Computed values

* Au$_2$Mg [#139]: PBEsol+D3(BJ) density of states within about 0.2 eV of the Fermi energy 0.299 states/eV per atom, average Fermi velocity 11.32 10⁵ m/s
* Al$_4$Cu [#68], at p = 7.5 GPa: DFT-PBE density of states within about 0.2 eV of the Fermi energy 0.307 states/eV per atom
* rocksalt CTi [#225]: DFT-r2SCAN density of states within about 0.2 eV of the Fermi energy 0.129 states/eV per atom, polycrystalline shear modulus in the Voigt-Reuss-Hill approximation 192.2 GPa, Young's modulus (Voigt–Reuss–Hill average) 464.0 GPa, elastic constant C$_{11}$ 536.1 GPa, elastic constant C$_{12}$ 128.3 GPa, elastic constant C$_{44}$ 184.7 GPa; vs measured: shear modulus = 182 GPa (cubic, 293 K, polycrystal average from single-crystal data), Young's modulus = 450 GPa (refractory fibre), C11 = 513 GPa (single crystal, 298 K), C12 = 113 GPa (cubic, single crystal, 298 K), C44 = 175 GPa (NaCl structure)
* CoNiO$_2$ [#166], at the lattice parameters of PtCoO$_2$: DFT-r2SCAN (remark: doubtful) density of states within about 0.2 eV of the Fermi energy 1.579 states/eV per atom, spin polarization near E$_F$ -37.36 %
* AuMnP [#189], at the lattice parameters of MnNiP: DFT-PBEsol density of states within about 0.2 eV of the Fermi energy 0.460 states/eV per atom, spin polarization near E$_F$ -62.13 %, maximum local spin moment 1.335 μB
* Ag3Cu3Sn2 [Pm]: SCAN density of states within about 0.2 eV of the Fermi energy 0.275 states/eV per atom
* PdSi [#119]: DFT-PBE density of states within about 0.2 eV of the Fermi energy 0.530 states/eV per atom, average Fermi velocity 6.821 10⁵ m/s
* Ta$_2$Te [#129]: rev-vdW-DF2 density of states within about 0.2 eV of the Fermi energy 0.722 states/eV per atom